DFT results

orthorhombic KAgF3 (potassium trifluoroargentate(II)) (Pnma, #62), (100) surface, 9.2 Å thick film; r²SCAN+rVV10; density of states within about 0.2 eV of the Fermi energy: 0.242 states/eV per atom
hexagonal BiPTi2(11-20) surface (P6_3/mmc, #194), 5.4 Å thick film; HSE (remark: doubtful: it includes the strain energy of another functional's geometry); γ_surf: 1.43 J/m²
hexagonal Ga2RhSr6(10-10) surface (P-62m, #189), 22.9 Å thick film; BEEF-vdW (remark: doubtful: it includes the strain energy of another functional's geometry); γ_surf: 0.49 J/m²
orthorhombic C4FeSc3 (Immm, #71); HSE; theoretical band gap E_g: 0.00 eV; vs measured: band gap = 0 eV (a metal, no gap)